DFT results

Compound; System; Theory; Remark; Result
amorphous Ta₂O₅ (4.7 OH·nm⁻²) following chemisorption of Mo(cht)(CO)₃ as Mo(cht)(CO)₂* + CO; reaction Mo(cht)(CO)2* + H2 → Mo(cht)(CO)2(H2) (which leaves the surface), 1.27 nm² surface unit cell, gas-phase pressure of 10 Pa; transition-state theory on optB88-vdW//r2SCAN+rVV10; "not checked against measurements; one patch of a glass that a learned potential made; the slab has a lower form"; "Arrhenius parameter E_a for the rate constant from the adsorbed state at 250 °C 0.80 eV; log10(k/s⁻¹) from the adsorbed state at 250 °C 5.0; log10(k_−1/s⁻¹) for the reverse step at 250 °C 10.3; Arrhenius activation energy of the gaseous product's desorption step, 250 °C 1.15 eV; log10 of the desorption rate constant of the gaseous product in s⁻¹ at 250 °C 7.7; log10 of the reaction probability per impingement at T = 250 °C -11.3"
hydroxylated hexagonal La2O3(0001), with 10.0 OH per nm²; "reaction [C4H9S]* + Hf(NMe2)4 → NMe2* + [C4H9S]Hf(NMe2)3 (Hf(NMe2)4 = tetrakis(dimethylamido)hafnium) at a full inhibitor layer of butanethiol (bound by BuSH + OH* → C4H9S* + H2O; 5.8 per nm²), less one molecule per cell,, 1.20 nm² cell, gas at 10 Pa"; transition-state theory on HSE06-D3(BJ)//r2SCAN+rVV10; "not checked against measurements; from a constrained structure, not a true saddle; other bonds change too; the slab has a lower form; the surface has many forms, and lower ones may exist; with estimated vibrations"; "Arrhenius parameter E_a for the rate constant from the adsorbed state at 250 °C 4.18 eV; log10(k/s⁻¹) from the adsorbed state at 250 °C -33.1; log10 of the reaction probability per impingement at T = 250 °C -46.1"